Calculated properties

| formula | space group | case | method | remark | result |
|---|---|---|---|---|---|
| α-aluminum(III) oxide | - | Ir_{Al} center, charge -1, spin 1/2, about C1 symmetry, nucleus: O with 3 Al at 1.77 to 1.89 Å and 1 Ir at 2.20 Å, 2.2 Å from the atom with the most spin | PBEsol on HSE06 geometries | - | ¹⁷O hyperfine coupling (Axx + Ayy + Azz)/3 -103 MHz; electron–nuclear dipolar coupling constant T for ¹⁷O (A∥ = A_iso + 2T) -17.2 MHz; oxygen-17 quadrupole coupling constant (QCC) 2.06 MHz; ∫(ρ↑ − ρ↓) dV over the atom's Voronoi cell 0.113 electrons |
| monoclinic zirconium(IV) oxide | P2_1/c, #14 | Sr_{Zr}-Si_{Zr}, charge -1, spin 1/2, about C1 symmetry, nucleus: O with 3 Zr at 2.03 to 2.14 Å, 2.68 Å from the atom with the most spin | DD-PBE0 on HSE06 geometries | this charge is never the stable one | ¹⁷O hyperfine coupling (Axx + Ayy + Azz)/3 -6.74 MHz; electron–nuclear dipolar coupling constant T for ¹⁷O (A∥ = A_iso + 2T) -5.46 MHz; oxygen-17 quadrupole coupling constant (QCC) -0.51 MHz; ∫(ρ↑ − ρ↓) dV over the atom's Voronoi cell 0.031 electrons |
| monoclinic hafnium(IV) oxide | - | Zr_{Hf}-In_{Hf}, charge +1, spin 1, about C1 symmetry, nucleus: O with 3 Hf at 2.10 to 2.15 Å and 1 O at 2.32 Å, 5.05 Å from the atom with the most spin | PBEsol on HSE06 geometries | - | ¹⁷O hyperfine coupling (Axx + Ayy + Azz)/3 -15.4 MHz; electron–nuclear dipolar coupling constant T for ¹⁷O (A∥ = A_iso + 2T) -24.0 MHz; oxygen-17 quadrupole coupling constant (QCC) -4.57 MHz; ∫(ρ↑ − ρ↓) dV over the atom's Voronoi cell 0.312 electrons |
| HfSiO4 | I41/amd | Co on Hf's site, charge +1, spin 3, about C1 symmetry, nucleus: O with 1 Si at 1.62 Å, 1 Co at 2.03 Å and 1 Hf at 2.11 Å, 2.03 Å from the atom with the most spin | PBEsol on HSE06 geometries | a lower, rearranged state exists; the ground state is unsure | ¹⁷O hyperfine coupling (Axx + Ayy + Azz)/3 -8.51 MHz; electron–nuclear dipolar coupling constant T for ¹⁷O (A∥ = A_iso + 2T) -4.54 MHz; oxygen-17 quadrupole coupling constant (QCC) 3.34 MHz; ∫(ρ↑ − ρ↓) dV over the atom's Voronoi cell 0.200 electrons |
| α-quartz silicon(IV) oxide | P3_221, #154 | S_{O}-Hf_{Si}, charge +1, spin 1/2, about C1 symmetry, nucleus: O with 2 Si at 1.60 to 1.62 Å, 3.05 Å from the atom with the most spin, the lower in isotropic coupling's size of 2 such | r²SCAN on HSE06 geometries | in a test radical the isotropic part was over 25% off the all-electron value | ¹⁷O hyperfine coupling (Axx + Ayy + Azz)/3 -3.24 MHz; electron–nuclear dipolar coupling constant T for ¹⁷O (A∥ = A_iso + 2T) -4.95 MHz |
| α-quartz germanium(IV) oxide | - | N_{O}-Hf_{Ge}, charge +1, spin 1, about C1 symmetry, nucleus: O with 2 Ge at 1.73 to 1.74 Å, 2.7 Å from the atom with the most spin | PBEsol on HSE06 geometries | - | ¹⁷O hyperfine coupling (Axx + Ayy + Azz)/3 -9.09 MHz; electron–nuclear dipolar coupling constant T for ¹⁷O (A∥ = A_iso + 2T) -2.58 MHz; oxygen-17 quadrupole coupling constant (QCC) -7.27 MHz; ∫(ρ↑ − ρ↓) dV over the atom's Voronoi cell 0.036 electrons |
| wurtzite ZnO | P6_3mc, No. 186 | technetium dopant on a zinc site, charge +1, spin 2, about Cs symmetry, nucleus: O with 3 Zn at 1.95 to 2.03 Å and 1 Tc at 2.05 Å, 2.05 Å from the atom with the most spin, mean of 2 alike | PBEsol on HSE06 geometries | - | ¹⁷O hyperfine coupling (Axx + Ayy + Azz)/3 -7.75 MHz; electron–nuclear dipolar coupling constant T for ¹⁷O (A∥ = A_iso + 2T) 1.25 MHz; oxygen-17 quadrupole coupling constant (QCC) 1.12 MHz; ∫(ρ↑ − ρ↓) dV over the atom's Voronoi cell 0.161 electrons |
| MgO | Fm-3m | B on Mg's site next to Sc on Mg's site, charge -1, spin 1/2, about Cs symmetry, nucleus: O with 5 Mg at 1.98 to 2.06 Å, 3.23 Å from the atom with the most spin | r²SCAN on HSE06 geometries | in a test radical the isotropic part was over 25% off the all-electron value | ¹⁷O hyperfine coupling (Axx + Ayy + Azz)/3 -13.9 MHz; electron–nuclear dipolar coupling constant T for ¹⁷O (A∥ = A_iso + 2T) -2.27 MHz |
| cubic yttrium sesquioxide | Ia-3, #206 | O_{i}-O_{i}, charge -1, spin 1/2, about C1 symmetry, nucleus: O with 1 O at 1.46 Å and 3 Y at 2.29 to 2.40 Å, part of the defect, 4.46 Å from the atom with the most spin | DD-PBE0 on HSE06 geometries | this charge is never the stable one | ¹⁷O hyperfine coupling (Axx + Ayy + Azz)/3 -1.25 MHz; electron–nuclear dipolar coupling constant T for ¹⁷O (A∥ = A_iso + 2T) -0.49 MHz; oxygen-17 quadrupole coupling constant (QCC) -18.7 MHz; ∫(ρ↑ − ρ↓) dV over the atom's Voronoi cell 0.002 electrons |